DFT results

Pt2Ir2Sr4CN3 (space group Fmmm, #69); MACE-MPA-0 (machine-learned potential) (remark: doubtful: the cell and its end members may not have kept one structure); mixing energy relative to Sr2IrPtN2 and Sr2IrPtC2 in the Pmmm structure: -35.75 meV per atom